Calculated properties

compound & space group & system & observed & method & remark & result \\
\hline
NbTaZnN$_{4}$ & Imma & - & - & MACE-MPA-0 (machine-learned potential) & doubtful: the cell and its end members may not have kept one structure & alloy formation enthalpy from the Fd-3m parent compounds ZnTa$_{2}$N$_{4}$ and ZnNb$_{2}$N$_{4}$ 0.326 meV atom⁻¹ \\
Pd$_{3}$CuIr$_{4}$ & C222 & - & - & DFT-r2SCAN & - & D$_{calc}$ 16.99 g/cm^3; mean NN distance 2.694 Å; lattice constant a 5.428 Å; lattice constant b 7.611 Å; lattice constant c 5.449 Å; average bond length from Cu to its 12 closest atoms 2.704 Å \\
L10 NiFe(1 1 0) & - & 8.7 Å film & - & DFT-r2SCAN & - & workfunction 4.60 eV \\
HfPt5Pb2 & I4/mmm & - & - & DFT-r2SCAN & - & atomic volume 18.3 Å³/atom \\
MoW$_{3}$S$_{2}$Te$_{6}$ & Pmm2 & neutral V$_{S}$ defect, 24-atom cell & - & r2SCAN+rVV10 & - & average outward relaxation of the first-neighbor shell around the defect -0.023 Å; displacement d$_{max}$ of the most displaced host atom 0.090 Å \\
CaYPd5Si2 & P4/mmm & - & - & DFT-r2SCAN & - & D(E) averaged from about 0.4 eV below to about 0.4 eV above E$_{F}$ 0.444 states/eV per atom \\
Ca$_{3}$Al$_{3}$Si$_{2}$NbO$_{14}$ & P321 & Co$_{Al}$ defect, 1 in 6 & - & DFT-PBEsol & - & total magnetic moment per cell 4 μ_B; maximum local spin moment 2.784 μ_B \\
HfVBr6 & P-31m & neutral Li interstitial, 24-atom cell & - & MS0 & - & total magnetic moment per cell 8 μ_B; maximum local spin moment 2.479 μ_B \\
NiMnSeS$_{3}$ & Cm & - & - & GAM & doubtful: it includes the strain energy of another functional's geometry & alloy formation enthalpy from the C2/m parent compounds MnNiS$_{4}$ and MnNiSe$_{4}$ 3.271 meV atom⁻¹ \\
BiSnAuPd & P3m1 & neutral Pd$_{Au}$ defect, 36-atom cell & - & HISS & - & D(E) averaged from about 0.4 eV below to about 0.4 eV above E$_{F}$ 0.355 states/eV per atom \\
YPt2Cu & I4/mmm & - & - & HSE03 & - & D(E) averaged from about 0.2 eV below to about 0.2 eV above E$_{F}$ 0.272 states/eV per atom; average electron speed at the Fermi level 7.744 10⁵ m/s \\
AlCoCl$_{6}$ & - & Rh$_{Co}$ defect in a sheet, 1 in 4 & - & DFT-r2SCAN & - & ΔE$_{sub}$ -0.05 eV \\
Al$_{2}$Au$_{4}$ScCa & R-3m & Sn$_{Al}$ defect, 1 in 8 & - & SOGGA & - & D(E) averaged from about 0.4 eV below to about 0.4 eV above E$_{F}$ 0.395 states/eV per atom \\
Co5Si3 & P63/mcm & Cu substituting for Co (8-fold site), 1 in 20 & - & DFT-PBEsol & - & ΔE$_{sub}$ 0.80 eV \\
CsCl-type FeCo & - & - & ordered moment 2.9 μB (for Fe, ordered alloy, neutron diffraction and magnetometer) & DFT (LDA) & - & D(E) averaged from about 0.4 eV below to about 0.4 eV above E$_{F}$ 1.056 states/eV per atom; spin polarisation near the Fermi level -66.19 %; maximum local spin moment 2.680 μ_B \\
Ir$_{6}$HfSi$_{4}$ & P-6m2 & neutral V$_{Ir}$ defect (11-fold site), 33-atom cell, from the pure elements & - & DFT-HSE06 & doubtful: it includes the strain energy of another functional's geometry & formation enthalpy 1.65 eV \\
Ba3CaFe2O9 & P-3m1 & - & - & DFT-r2SCAN & - & maximum local spin moment 2.389 μ_B \\
SnAlZr$_{10}$Sb$_{4}$ & I422 & Cd$_{Sb}$ defect, 12.5% Cd & - & DFT-r2SCAN & - & lattice constant a 11.20 Å; lattice constant c 5.597 Å; ⟨d$_{NN}$⟩ (dopant site, 10-fold coordination) 3.080 Å; atomic volume change ΔΩ/Ω$_{0}$ 0.019 % \\
orthorhombic perovskite InYO$_{3}$ & - & - & - & MS0 & - & electron effective mass 0.39 m_0 \\
Al$_{8}$Co$_{4}$Sc & Immm & Hg$_{Al}$ defect (next to 5 Al, 4 Co and 1 Sc), 1 in 16 & - & DFT-HSE06 & - & ΔE$_{sub}$ 1.40 eV \\
AlGaAsSb & Cm & - & - & PET-MAD-S 1.6 (machine-learned potential) & without LO-TO splitting & highest optical phonon frequency at Γ 236 cm^-1 \\
Bi$_{2}$Ca$_{2}$Ba$_{2}$S & Fmmm & - & - & DFT-PBEsol & - & electron effective mass 0.14 m_0 \\
Ga$_{2}$Zn$_{2}$Y & I4/mmm & - & - & DFT-PBEsol & doubtful: differences from other cells or methods may come from unequal k-meshes, smearings or other settings & D(E) averaged from about 0.4 eV below to about 0.4 eV above E$_{F}$ 0.252 states/eV per atom \\
TiTeSe$_{4}$O$_{12}$ & P-1 & - & - & DFT-r2SCAN & - & average bond length from Ti to its 6 closest atoms 1.955 Å \\